Calculated properties

At the r²SCAN level, MgNi₆In₈ (space group R3̄) shows a real part ε_1 of the complex permittivity for 633 nm light of 4.6 and an imaginary part of the relative permittivity at 633 nm of 19.

According to r²SCAN, Y₃RuSn₂ (space group Pnma) has a density of states at the Fermi level of 0.64 per eV per atom.

According to r²SCAN+rVV10, Rb₂SmHoTe₄ (space group P2/m) (remark: 4f levels left out) has an energy above the hull (EAH) of 2 meV atom⁻¹ and a mass per unit volume of 5.57 g/cm³.

According to r²SCAN, Ca₂RuSi₂ (space group C2/m) has a mean imaginary part of the interband dielectric function from 800 to 2500 nm of 18.

According to r²SCAN, SrPdZn (space group P6₃/mmc) has a spectral extent of optical hyperbolicity of 0.00 eV and a mean imaginary part of the interband dielectric function from 800 to 2500 nm of 18.

At the r²SCAN+rVV10 level, GaBrCl (space group C2/m) shows an energy above the hull (EAH) of 13 meV atom⁻¹, a cohesive energy (E_coh) of 2.99 eV atom⁻¹ and a mass per unit volume of 3.55 g/cm³.

According to r²SCAN, AmOS (space group Cmce) has an average QTAIM atomic volume of Am of 18.2 Å^3, an average QTAIM atomic volume of O of 13.3 Å^3 and an average QTAIM atomic volume of S of 21.8 Å^3.

At the r²SCAN level, Na2Cr2HfS6 (space group C2/m) shows an electric field gradient V_zz at Na of -0.49 ×10²¹ V/m², an electric field gradient asymmetry η at the sodium nucleus of 0.12, an absolute value of the nuclear quadrupole coupling constant of sodium of 1.24 MHz, a highest nuclear quadrupole resonance frequency of sodium of 0.621 MHz, an electric field gradient V_zz at Cr of -0.80 ×10²¹ V/m² and an electric field gradient asymmetry η at the chromium nucleus of 0.46.

At the HSE06 level, BeGeSb₂ (space group I4̄2d) shows a calculated VBM–CBM gap of 0.51 eV.

According to r²SCAN, HfZrRhCu (space group Amm2) has a shear modulus of elasticity of 26.9 GPa, a tensile modulus of 76.1 GPa, a Poisson's ratio of 0.41, a mass per unit volume of 10.3 g/cm³, a bulk modulus −V(∂P/∂V) of 139 GPa and a universal anisotropy of 21.

At the r²SCAN level, Ca2Ni2RhGe2 (space group Pmma) shows an average QTAIM atomic volume of Ca of 14.5 Å^3, an average QTAIM atomic volume of Ni of 15.8 Å^3, an average QTAIM atomic volume of Rh of 19.7 Å^3 and an average QTAIM atomic volume of Ge of 24.3 Å^3.

According to r²SCAN, Zr₅Bi₃S (space group P6₃/mcm) has an average Bader charge of Zr of 1.18 e, an average Bader charge of Bi of -1.45 e and an average Bader charge of S of -1.55 e.

According to r²SCAN, MgZrMn2Ge2 (space group P4mm) has an electric field gradient V_zz at Mg of -1.07 ×10²¹ V/m², an electric field gradient asymmetry η at the magnesium nucleus of 0.00, an absolute value of the nuclear quadrupole coupling constant of magnesium of 5.16 MHz, a highest nuclear quadrupole resonance frequency of magnesium of 1.55 MHz, an electric field gradient V_zz at Zr of -4.95 ×10²¹ V/m² and an electric field gradient asymmetry η at the zirconium nucleus of 0.00.

At the r²SCAN level, MgAl₂S₄ (magnesium thioaluminate) (space group I4̄) shows an absolute value of the nuclear quadrupole coupling constant of sulfur of 11.2 MHz and a highest nuclear quadrupole resonance frequency of sulfur of 6.12 MHz.

According to r²SCAN, HoPtGe (space group Pnma) has a σ_abs/V for a small spherical nanoparticle in water at λ = 400–700 nm of 16 μm²/μm³ and a σ_abs/V for a small spherical nanoparticle in water at λ = 700–1350 nm of 7.8 μm²/μm³.

At the r²SCAN level, HfTiMnFe (space group P4mm) shows a NN Ti–Fe separation of 2.60 Å, a NN Ti–Mn separation of 2.72 Å and a NN Hf–Fe separation of 2.75 Å.